Q: What does harmonic transition-state theory on optB88-vdW//rev-vdW-DF2 give for the surface reaction of adsorbed SiH4 with adsorbed F, giving adsorbed SiH3 and HF, on Si-terminated tetragonal MoSi2(112) carrying 16.9 pre-adsorbed F per nm² (surface cell area 1.24 nm²) (remark: the same calculation in rev-vdW-DF2 missed its lab check on clean surfaces' barriers; the surface itself rearranges; the layer rearranges into a higher form than its reference, and a lower one may exist; the layer has a lower arrangement that the search missed; the layer rearranges into a lower form than its reference; may include a further rebuilding of the surface; the barrier may be too low, as DFT didn't follow the whole path)?
A: The log10 of the backward rate constant in s⁻¹ (300 °C, per site at unit coverages) is 0.6.

Q: What does harmonic transition-state theory on RPBE//rev-vdW-DF2 give for the conversion of adsorbed Al(CH3)3Cl and adsorbed TiCl3 into adsorbed Al(CH3)2Cl and adsorbed Ti(CH3)Cl3 on Al-terminated Al3Ti(110) (remark: an adsorbate has partly split; the path's real top is probably higher; only an estimate, as no saddle converged)?
A: The log10 of the backward rate constant in s⁻¹ (300 °C, per site at unit coverages) is 10.4.

Q: What does harmonic transition-state theory on RPBE//rev-vdW-DF2 give for the reaction HCOOH* → HCOO* + H* on Ru(10-15) precovered with 1.8 PhEt per nm² (1.69 nm² cell, PhEt: ethylbenzene)?
A: The log10 of the backward rate constant in s⁻¹ (300 °C, per site at unit coverages) is -6.7.

Task: estimate the harmonic transition-state theory on RPBE//rev-vdW-DF2 result for the reaction Ir(MeCp)(cod)* + O* → Ir(cyclo[CH2CH2CHCHCH2CHCHCH])(MeCp)* + OH* on Ir(100) (cod: 1,5-cyclooctadiene) (remark: an adsorbate's ring lies on the surface, and has nearly left its metal; close to its periodic image, so may depend on the cell's size).
Answer: log10 of the backward rate constant in s⁻¹ (300 °C, per site at unit coverages) -10.3

Task: estimate the harmonic transition-state theory on rev-vdW-DF2 result for dissociation of adsorbed N2H4 into 2 adsorbed NH2 on Mo(321) at a F precoverage of 10.8 nm⁻² (1.11 nm² cell) (remark: this method missed its lab check on clean surfaces' barriers).
Answer: log10 of the backward rate constant in s⁻¹ (300 °C, per site at unit coverages) -9.8

Q: What does harmonic transition-state theory on r²SCAN+rVV10//rev-vdW-DF2 give for the reaction SiH3CH3* → CH3* + SiH3* on Si-terminated C54-TiSi2(111) precovered with 4.4 CH3CH(CH3)O per nm² (1.36 nm² cell) (remark: the same calculation in rev-vdW-DF2 missed its lab check on clean surfaces' barriers; the surface itself rearranges; the layer rearranges into a higher form than its reference, and a lower one may exist; an adsorbed state may be short-lived; the layer has a lower arrangement that the search missed; counts from the reactant's rearranged layer; the top may be too high, as its layer is in a higher form than the reactant's; the search may have missed a lower arrangement of the layer)?
A: The log10 of the backward rate constant in s⁻¹ (300 °C, per site at unit coverages) is 2.3.

Q: What does harmonic transition-state theory on RPBE//rev-vdW-DF2 give for the reaction CNH2* → NH2* + C* on theta-CuAl2(101) with mixed Al/Cu termination (remark: the surface itself rearranges)?
A: The log10 of the backward rate constant in s⁻¹ (300 °C, per site at unit coverages) is -1.2.

Task: estimate the harmonic transition-state theory on r²SCAN+rVV10//rev-vdW-DF2 result for the reaction AlH(CH3)2* → Al(CH3)2* + H* on Al-terminated RuAl(100) precovered with 1.9 dmbd per nm² (1.61 nm² cell, dmbd: 2,3-dimethylbutadiene) (remark: the same calculation in rev-vdW-DF2 missed its lab check on clean surfaces' barriers; the program warned about an electronic state).
Answer: log10 of the backward rate constant in s⁻¹ (300 °C, per site at unit coverages) 4.1

Q: What does harmonic transition-state theory on RPBE//rev-vdW-DF2 give for Si2H6* → SiH3SiH2* + H* on Ru/Si-terminated RuSi(110) (CsCl-type) with 7.2 Cl per nm² already adsorbed (surface cell area 0.97 nm²) (remark: the surface itself rearranges; an adsorbate has partly split; the layer rearranges into a higher form than its reference, and a lower one may exist)?
A: The log10 of the backward rate constant in s⁻¹ (300 °C, per site at unit coverages) is 9.7.

Task: estimate the harmonic transition-state theory on optB88-vdW//rev-vdW-DF2 result for cleavage of SiH3CH3* into SiH2CH3* + H* on a TaSi2(10-12) slab terminated by Si and pre-covered by 3.9 N(CH3)2 per nm² (surface cell area 1.53 nm²) (remark: the same calculation in rev-vdW-DF2 missed its lab check on clean surfaces' barriers; the surface itself rearranges; the layer rearranges into a higher form than its reference, and a lower one may exist; getting through the layer probably has a higher barrier).
Answer: log10 of the backward rate constant in s⁻¹ (300 °C, per site at unit coverages) 5.4 and log10 of the reaction probability per collision from the gas (300 °C, if the layer doesn't block it) -2.8

Task: estimate the harmonic transition-state theory on RPBE//rev-vdW-DF2 result for SiH3CH3(ad) → SiH2CH3(ad) + H(ad) on Co/Si-terminated CoSi(100) precovered with 20.5 × 10¹⁴ Co atoms/cm² (surface cell area 1.17 nm²) (remark: an adsorbed state may be short-lived; only an estimate, as no saddle converged; may be too fast, as any rise to the separated fragments isn't counted).
Answer: log10 of the backward rate constant in s⁻¹ (300 °C, per site at unit coverages) 5.8

Task: estimate the harmonic transition-state theory on RPBE//rev-vdW-DF2 result for the reaction Ni(tmeda)Cl* + AlH(CH3)2Cl* → Ni(tmeda)(CH3)Cl* + AlH(CH3)Cl* on Al-terminated Ni2Al3(10-11) (tmeda: tetramethylethylenediamine) (remark: a bond is so stretched that an adsorbate may be little more than its pieces; the barrier may be far too high, as the path may not begin at the reactant's lowest pose).
Answer: log10 of the backward rate constant in s⁻¹ (300 °C, per site at unit coverages) 1.5